DFT results

We ran GGA-PBE on K2LaScTe4 in C2/m and found that its directionally averaged hole effective mass (harmonic mean) is 0.352 m_e, its G_Hill is 16.54 GPa, its E_Hill is 41.14 GPa, its ν_VRH is 0.243 and its longitudinal wave speed cL in a polycrystal is 3.334 km s⁻¹.
When W2MoReTe8 in Pm (-1.6% biaxial strain in the (001) plane) is calculated with PBE+D3(BJ), the mean density of states in a window of roughly ±0.4 eV centred on EF is 0.358 states/eV per atom, the strain energy is 6.133 meV atom⁻¹ and the avg. in-plane stress (+ = tension) is -2.606 GPa.
We ran PBE+D3(BJ) on W3MoS8 in Imm2 ((010) plane strained biaxially by +1.6%) and found that its cell parameter a is 3.203 Å, its b lattice parameter is 24.10 Å, its lattice parameter c is 5.548 Å, its density ρ is 7.010 g/cm3, its mean nearest-neighbour distance is 2.415 Å and its smallest first-neighbour distance of sulfur is 2.409 Å.
We ran GGA-PBE on Cs4HfSnI12 in R-3m and found that its electron effective mass is 0.44 m_e.